Computed values

We ran r2SCAN on ordered KAuSe1.5S0.5 (space group Amm2, no. 38) and found that its density is 5.665 g/cm³, its mean distance to the nearest neighbour is 2.683 Å, its lattice constant a is 3.647 Å, its lattice constant b is 10.86 Å, its lattice constant c is 10.97 Å and its mean distance from the K site to its 14 nearest neighbours is 3.599 Å.
When ordered LiI0.5Br0.5 (space group I-42d, no. 122) is calculated with r2SCAN, the density is 3.184 g/cm³, the mean distance to the nearest neighbour is 2.604 Å, the lattice constant a is 6.128 Å, the lattice constant c is 12.26 Å and the mean distance from I to its 4 nearest neighbours is 2.768 Å.